{"formula": "Si(100)-(2×1) with every dimer capped by one OH and one H, the OH groups aligned on one side of the row", "case": "C atom (in C5H2F6O2; bonded to 2 C and O) of reacted hexafluoroacetylacetone (enol) (inserted into a surface Si-Si bond), θ = 0.85 nm⁻²", "xc": "r²SCAN on r²SCAN+rVV10 geometries", "remark": "other products may be lower", "net Bader charge of the carbon atom in the ground state [e]": 0.46}
{"formula": "amorphous SiO2 with 4.1 OH per nm²", "case": "C atom (in a molecule with no bond to the surface; bonded to 3 H and N; one of 8 alike) of intact adsorbed Mo(NMe2)4, coverage 0.69 per nm²", "xc": "r²SCAN on r²SCAN+rVV10 geometries", "remark": "one small patch, and a learned potential made the glass; the surface is metastable, as it has a lower form; at best metastable, as a reacted form is lower", "net Bader charge of the carbon atom in the ground state [e]": 0.33, "Bader charge on core-ionised C, counting the hole's positive charge [e]": -0.77, "screening electrons gained by the adsorbate with the core hole (Bader count, which overstates charge transfer)": 0.06, "spread of initial-state C 1s binding-energy shifts over like sites (maximum minus minimum) [eV]": 0.37}
{"formula": "bare (100) face of TiN", "case": "C atom (bonded to 3 H and C; one of 2 alike) of intact adsorbed iPrOH, θ = 0.86 nm⁻²", "xc": "r²SCAN on r²SCAN+rVV10 geometries", "net Bader charge of the carbon atom in the ground state [e]": 0.08, "spread of initial-state C 1s binding-energy shifts over like sites (maximum minus minimum) [eV]": 0.21}
{"formula": "bare (110) face of RuAl", "case": "C atom (in CH3; bonded to 3 H, and to 2 Ru of the surface) of reacted GaMe3 (split into CH3Ga (on Ru), CH3 (on Ru) and CH3 (on Al and Ru)), θ = 1.00 nm⁻²", "xc": "r²SCAN on r²SCAN+rVV10 geometries", "remark": "other products may be lower", "net Bader charge of the carbon atom in the ground state [e]": -0.37, "Bader charge on core-ionised C, counting the hole's positive charge [e]": -1.14, "screening electrons gained by the adsorbate with the core hole (Bader count, which overstates charge transfer)": 0.74}